Simulation summary

Crystal, Space group, System, Theory, Result, lab value
GeIr2Se3, "R-3, #148", non-spin-polarized, r2SCAN+rVV10, calculated density 10.74 g cm⁻³; E_coh 4.86 eV/atom; total DOS at the Fermi energy 0.339 per eV per atom, -
PdGeS, "Pbca, #61", -, r2SCAN meta-GGA, calculated density 6.67 g cm⁻³; E_hull (compound itself excluded from the hull) 17 meV atom⁻¹; E_coh 4.12 eV/atom, -
natrotantite (Na2Ta4O11), -, -, r2SCAN meta-GGA, calculated density 7.69 g cm⁻³; E_hull (compound itself excluded from the hull) -7 meV atom⁻¹; E_coh 6.83 eV/atom, "density = 7.706 g/cm³ (natrotantite, calculated from X-ray cell)"
lanthanum oxide hydroxide (LaO(OH)), "Pmn21, #31", -, r2SCAN meta-GGA, calculated density 5.40 g cm⁻³; E_hull (compound itself excluded from the hull) 32 meV atom⁻¹; E_coh 5.73 eV/atom, "LaO(OH) (monoclinic, P21/m): density = 5360 kg/m³, or 5.36 g/cm³"
ThBeSi3, "I4mm, #107", -, r2SCAN meta-GGA, calculated density 6.47 g cm⁻³; E_hull (compound itself excluded from the hull) 244 meV atom⁻¹; E_coh 4.92 eV/atom; total DOS at the Fermi energy 0.59 per eV per atom, -
TiNb3Hg, I4mm, -, r2SCAN+rVV10, calculated density 9.70 g cm⁻³; E_hull (compound itself excluded from the hull) 57 meV atom⁻¹; E_coh 5.20 eV/atom; total DOS at the Fermi energy 1.18 per eV per atom, -
CoSc(BO3)2, "P21/c, #14", -, r2SCAN+rVV10, calculated density 4.18 g cm⁻³; E_hull (compound itself excluded from the hull) 68 meV atom⁻¹; E_coh 6.49 eV/atom, -
K2BeSnSb2, "Pm, #6", -, r2SCAN meta-GGA, calculated density 3.81 g cm⁻³; E_hull (compound itself excluded from the hull) 75 meV atom⁻¹; E_coh 2.65 eV/atom, -